Within rVV10, monoclinic C5H8O3S2 (space group No. 14) (P = 2 GPa) (remark: doubtful: two programs disagree under rVV10) is found to have a hole conductivity effective mass (directional harmonic mean) of 3.642 m₀. Within r2SCAN, monoclinic BeHgS3SeZn2 (space group No. 8) is found to have a hole conductivity effective mass (directional harmonic mean) of 0.447 m₀. Within r2SCAN, orthorhombic ordered Al0.25In0.75N (space group No. 38) is found to have a hole conductivity effective mass (directional harmonic mean) of 0.462 m₀. Within optB88-vdW, rhombohedral B2KO6Sb (space group No. 148) (remark: doubtful) is found to have a hole conductivity effective mass (directional harmonic mean) of 4.445 m₀. orthorhombic AsGeSe (space group No. 52) was studied in r²SCAN+D3(BJ) (remark: doubtful), where its hole conductivity effective mass (directional harmonic mean) equals 0.764 m₀. Within r2SCAN, SrHfO3 (space group Cmcm) (remark: doubtful) is found to have a hole conductivity effective mass (directional harmonic mean) of 1.787 m₀. Within r²SCAN+rVV10, monoclinic C2N4O4S3 (space group No. 15) (-1% biaxial strain parallel to (001)) is found to have a hole conductivity effective mass (directional harmonic mean) of 2.865 m₀, a strain energy per atom of 0.283 meV per atom and a direction-averaged in-plane stress σ_ip (positive for tension) of -0.332 GPa. Within rSCAN, trigonal Ca3HfMn2O9 (space group No. 164) is found to have a hole conductivity effective mass (directional harmonic mean) of 1.280 m₀ and a maximum local spin moment of 2.705 μ_B. Within PBEsol, tetragonal BaMgOSb2Sr2 (space group No. 107) (remark: doubtful) is found to have a hole conductivity effective mass (directional harmonic mean) of 0.328 m₀. triclinic HLi2S4Sb (space group No. 1) was studied in HSE06 (remark: doubtful), where its hole conductivity effective mass (directional harmonic mean) equals 2.069 m₀. Within GLLB-SC, monoclinic GeSi13 (space group No. 8) is found to have a hole conductivity effective mass (directional harmonic mean) of 0.231 m₀. Within PBEsol, orthorhombic Na3Se3TaTe (space group No. 36) is found to have a hole conductivity effective mass (directional harmonic mean) of 0.598 m₀.